Simulation summary

CdAl₄Sb₂As₂Se (space group Pm) by TM => hole mass (harmonic mean over directions) 0.258 m_e, median energy of the optical transitions 4.074 eV, energy of mixing from CdAl4As4Se and CdAl4Sb4Se in the R3m structure 21.87 meV/atom